Computed values

Q: What does r2SCAN give for Re₆C₃N [P6̄m2, No. 187] (rich: C)?
A: The surface formation energy of the most favourable termination of the easiest face at the C-rich extreme is 1.00 J m⁻² and the C-rich-limit work function ϕ of the energetically favoured termination of the easiest-to-form face is 7.43 eV.

Q: What does the study of adsorption in HSE06 (starting from r2SCAN's structures) give for the (1 0 0) surface plane of AgBi₂TaTe₂O₁₀ [P1̄, No. 2] (slab: large)?
A: The CO adsorption energy (HSE06) is -0.74 eV.

Task: estimate the r2SCAN result for CsNb₆O₅(BO₃)₂ [P3̄m1, No. 164].
Answer: ρ_calc 5.02 g/cm3, E_compound − E_competing phases 123 meV atom⁻¹, cohesive energy (E_coh) 6.52 eV/atom and density of states at the Fermi energy 0.38 per eV per atom

Q: What does r2SCAN give for the (001) surface of Y2Ge2O7 [P41212]?
A: The ionization energy is 6.0 eV.